HSE06 gives a neutral tin-on-platinum antisite (SnPt) (11-fold site) in Al1 Pt5 Sn1 in P4/mmm, #123 (28-atom simulation cell) a density of states within about 0.4 eV of the Fermi energy of 0.185 states/eV per atom.
PET-OMat-S (machine-learned potential) predicts that the (100) surface plane of ordered PbSe₀.₅Te₀.₅ in I4₁/amd, #141 (6.3 Å slab) has a surface energy σ of 0.08 J/m2.
PBEsol+D3(BJ) predicts that the (010) surface plane of Al2 Ga3 P2 Sb3 in Cm, #8 (8.3 Å slab) has a calculated direct band gap of 0.993 eV.
HSE06 predicts that the (001) surface plane of F8 Si1 Zn2 in C2/m, #12 (8.5 Å slab) has an ionization energy of 10.14 eV.